Compound & Space group & Case & Theory & Result \\
\hline
trifluorophosphine sulfide (PSF$_{3}$) & Pmn2$_{1}$ & at 6 GPa & HSE06+D3 & calculated bandgap 6.15 eV \\
SiSSe & P2221 & - & MACE-MPA-0+D3(BJ) (machine-learned potential) & energy difference ΔE with respect to the Pmm2 ordered configuration -14.54 meV atom⁻¹ \\